Simulation summary

| compound | symmetry | system | method | strain energy per atom [meV/atom] | uniaxial stress (tension positive) [GPa] |
|---|---|---|---|---|---|
| cubic RuGe | #221 | +1.2% [001] uniaxial strain | PBE | 2.045 | 3.778 |